DFT results

clean AlN(10-10), surface Al atom (bonded to 4 N, and to Al of the adsorbate; 1.1 Å below the adsorbate-free surface's top heavy atom) beside reacted AlCl3 (split into AlCl2 (on Al and N) and Cl (on Al)), adsorbed at a surface density of 1.08 × 10¹⁴ per cm²
functional: HSE06 ΔSCF on r2SCAN+rVV10 geometries
remark: its lab check passed, but had no case like this; its calibration, in a metal, may not carry over; other products may be lower
Al 2p3/2 core-electron binding energy (CEBE) from the adsorbate-free substrate's vacuum level on a scale anchored to one measured line: 77.70 eV